formula	system	functional	remark	mean Bader charge (added H bonded to 1 O) [e]	mean H-O bond length (added H bonded to 1 O) [Å]
HBr-covered rutile GeO₂(110) (0.9 HBr/nm², initially bare)	surface area of 1.07 nm² per cell	r²SCAN+rVV10	sensitive to the slab's thickness	0.62	0.986
SrO-terminated, hydroxylated and reconstructed tetragonal SrTiO₃(001) surface with two-Sr-bridging OH and lattice OH, after uptake of 6.6 HF per nm²	surface area of 1.21 nm² per cell	r²SCAN+rVV10	a rebuilt layer, which a real surface needn't reach	0.63	0.980